Calculated properties

## TaPd6Cu5, (010) film, about 12 Å thick ({110} on the underlying tetragonal axes), with Ni for the outermost Cu
HISS results
remark: doubtful
WF: 4.65 eV

## SrScAs (P4/nmm), (100) surface, 10.6 Å film
HSE06 hybrid DFT results
WF: 3.08 eV

## CuSb<sub>2</sub>Y(100) surface (P4/nmm), 8.5 Å film
r2SCAN meta-GGA results
WF: 4.19 eV

## mu-Fe<sub>6</sub>Nb<sub>7</sub>(10-11) surface, 4.2 Å film
r2SCAN meta-GGA results
WF: 4.01 eV

## Au<sub>3</sub>Cu<sub>2</sub>In<sub>3</sub>Pd(10-10) surface (P-62m), 19.8 Å film
GGA-PBEsol results
WF: 4.85 eV

## MgNi2Ga (P4/mmm), (110) surface, 8.3 Å film
r2SCAN+rVV10 results
WF: 4.33 eV

## Fe<sub>3</sub>Ga, (10-10)-oriented slab, about 13 Å thick
HSEsol results
remark: doubtful
WF: 4.58 eV

## NbRhSe<sub>2</sub>Te<sub>2</sub> (Pm), 2D sheet, 2 layers
r2SCAN+rVV10 results
remark: doubtful
WF: 5.15 eV